When gaseous BMe2(NMe2) (name: (dimethylamino)dimethylborane) is calculated with ωB97M-V//ωB97X-D3(BJ), the change in the cation's energy on relaxing from the neutral's geometry is -0.51 eV.
We ran ωB97M-V//ωB97X-D3(BJ) on gaseous Hguan (name: N,N'-diisopropyl-N'',N''-dimethylguanidine) and found that its change in the cation's energy on relaxing from the neutral's geometry is -0.80 eV.
We ran ωB97M-V//ωB97X-D3(BJ) on gaseous TaCl5(NCMe) (name: (acetonitrile)pentachlorotantalum) and found that its change in the cation's energy on relaxing from the neutral's geometry is -0.93 eV and its change in the anion's energy on relaxing from the neutral's geometry is -0.37 eV.
We ran ωB97M-V//ωB97X-D3(BJ) on gaseous Rh(CO)4 (name: tetracarbonylrhodium) and found that its change in the cation's energy on relaxing from the neutral's geometry is -0.99 eV and its change in the anion's energy on relaxing from the neutral's geometry is -0.66 eV.
When gaseous Ru(EtCp) (name: (ethylcyclopentadienyl)ruthenium) is calculated with ωB97M-V//ωB97X-D3(BJ), the change in the cation's energy on relaxing from the neutral's geometry is -0.11 eV.
We ran ωB97M-V//ωB97X-D3(BJ) on gaseous TiMeF (name: fluoro(methyl)titanium) and found that its change in the cation's energy on relaxing from the neutral's geometry is -0.21 eV and its change in the anion's energy on relaxing from the neutral's geometry is -0.02 eV.
We ran ωB97M-V//ωB97X-D3(BJ) on gaseous Sb(SiH3)2 (name: bis(silyl)antimony) and found that its change in the cation's energy on relaxing from the neutral's geometry is -0.22 eV and its change in the anion's energy on relaxing from the neutral's geometry is -0.14 eV.
When gaseous NbOCl2 (name: dichlorooxoniobium) is calculated with ωB97M-V//ωB97X-D3(BJ), the change in the cation's energy on relaxing from the neutral's geometry is -0.39 eV.
When gaseous SiH2(NEtMe) (name: (ethylmethylamido)dihydridosilicon) is calculated with ωB97M-V//ωB97X-D3(BJ), the change in the cation's energy on relaxing from the neutral's geometry is -0.87 eV and the change in the anion's energy on relaxing from the neutral's geometry is -0.71 eV.
When gaseous Pd(PF3)2 (name: bis(trifluorophosphine)palladium) is calculated with ωB97M-V//ωB97X-D3(BJ), the change in the cation's energy on relaxing from the neutral's geometry is -0.90 eV and the change in the anion's energy on relaxing from the neutral's geometry is -0.26 eV.
We ran ωB97M-V//ωB97X-D3(BJ) on gaseous C2H5Cl (name: chloroethane) and found that its change in the cation's energy on relaxing from the neutral's geometry is -0.14 eV.
When gaseous W(NO) (name: nitrosyltungsten) is calculated with ωB97M-V//ωB97X-D3(BJ) (remark: a ground state's spin is unsure; spin-contaminated), the change in the cation's energy on relaxing from the neutral's geometry is -0.09 eV and the change in the anion's energy on relaxing from the neutral's geometry is -0.05 eV.
We ran ωB97M-V//ωB97X-D3(BJ) on gaseous SnF4(NCMe) (name: (acetonitrile)tetrafluorotin) and found that its change in the cation's energy on relaxing from the neutral's geometry (the cation is rearranged) is -2.50 eV and its change in the anion's energy on relaxing from the neutral's geometry (the anion is in loosely held pieces) is -2.17 eV.
When gaseous SnMe2Et (name: ethyldimethyltin) is calculated with ωB97M-V//ωB97X-D3(BJ), the change in the cation's energy on relaxing from the neutral's geometry is -0.91 eV and the change in the anion's energy on relaxing from the neutral's geometry is -0.58 eV.
We ran ωB97M-V//ωB97X-D3(BJ) on gaseous VOCl3 (name: trichlorooxovanadium) and found that its change in the cation's energy on relaxing from the neutral's geometry is -0.33 eV and its change in the anion's energy on relaxing from the neutral's geometry is -0.57 eV.
We ran ωB97M-V//ωB97X-D3(BJ) on gaseous AlMe2(NSi2H6) (name: (disilylamido)dimethylaluminium) and found that its change in the cation's energy on relaxing from the neutral's geometry is -0.71 eV.
When gaseous ZrMe2 (name: dimethylzirconium) is calculated with ωB97M-V//ωB97X-D3(BJ) (remark: a ground state's spin is unsure), the change in the cation's energy on relaxing from the neutral's geometry is -0.17 eV and the change in the anion's energy on relaxing from the neutral's geometry is -0.06 eV.
We ran ωB97M-V//ωB97X-D3(BJ) on gaseous NbS (name: niobium monosulfide) and found that its change in the cation's energy on relaxing from the neutral's geometry is -0.02 eV.
We ran ωB97M-V//ωB97X-D3(BJ) on gaseous SnH2(OMe)2 (name: dihydridodimethoxotin) and found that its change in the cation's energy on relaxing from the neutral's geometry is -0.77 eV.
When gaseous Ge(allyl)Me3 (name: (allyl)trimethylgermane) is calculated with ωB97M-V//ωB97X-D3(BJ), the change in the cation's energy on relaxing from the neutral's geometry is -0.76 eV.
We ran ωB97M-V//ωB97X-D3(BJ) on gaseous GeH2(iBu) (name: dihydrido(isobutyl)germanium) and found that its change in the cation's energy on relaxing from the neutral's geometry is -1.00 eV and its change in the anion's energy on relaxing from the neutral's geometry is -0.64 eV.
When gaseous Mg(NH2)(OtBu) (name: amido(tert-butoxo)magnesium) is calculated with ωB97M-V//ωB97X-D3(BJ), the change in the cation's energy on relaxing from the neutral's geometry (the cation is rearranged) is -0.25 eV.
We ran ωB97M-V//ωB97X-D3(BJ) on gaseous Fe(dmbd)(CO)2 (name: dicarbonyl(2,3-dimethylbutadiene)iron) (remark: a ground state's spin is unsure) and found that its change in the cation's energy on relaxing from the neutral's geometry is -0.85 eV.
We ran ωB97M-V//ωB97X-D3(BJ) on gaseous TiCl(NH2)3 (name: triamidochlorotitanium) and found that its change in the cation's energy on relaxing from the neutral's geometry is -1.00 eV and its change in the anion's energy on relaxing from the neutral's geometry is -0.85 eV.
We ran ωB97M-V//ωB97X-D3(BJ) on gaseous ZnH(OtBu) (name: (tert-butoxo)hydridozinc) and found that its change in the cation's energy on relaxing from the neutral's geometry is -0.38 eV.
When gaseous SiF2(NHMe) (name: difluoro(methylamido)silicon) is calculated with ωB97M-V//ωB97X-D3(BJ), the change in the cation's energy on relaxing from the neutral's geometry is -1.32 eV and the change in the anion's energy on relaxing from the neutral's geometry is -0.83 eV.
When gaseous SiBr(OMe)3 (name: bromotrimethoxysilane) is calculated with ωB97M-V//ωB97X-D3(BJ), the change in the cation's energy on relaxing from the neutral's geometry is -0.72 eV.
When gaseous WSCl4 (name: tetrachlorosulfidotungsten) is calculated with ωB97M-V//ωB97X-D3(BJ), the change in the cation's energy on relaxing from the neutral's geometry is -0.84 eV and the change in the anion's energy on relaxing from the neutral's geometry is -0.21 eV.
We ran ωB97M-V//ωB97X-D3(BJ) on gaseous IrH2F2 (name: difluorodihydridoiridium) and found that its change in the cation's energy on relaxing from the neutral's geometry (the cation is rearranged) is -0.66 eV and its change in the anion's energy on relaxing from the neutral's geometry is -0.44 eV.
When gaseous IrO2F2 (name: difluorodioxoiridium) is calculated with ωB97M-V//ωB97X-D3(BJ), the change in the cation's energy on relaxing from the neutral's geometry is -0.36 eV.
When gaseous MoCl(CO)3 (name: tricarbonylchloromolybdenum) is calculated with ωB97M-V//ωB97X-D3(BJ), the change in the cation's energy on relaxing from the neutral's geometry is -0.53 eV and the change in the anion's energy on relaxing from the neutral's geometry is -0.37 eV.
When gaseous MoCpMe(CO)3 (name: tricarbonyl(cyclopentadienyl)(methyl)molybdenum) is calculated with ωB97M-V//ωB97X-D3(BJ), the change in the cation's energy on relaxing from the neutral's geometry is -0.43 eV.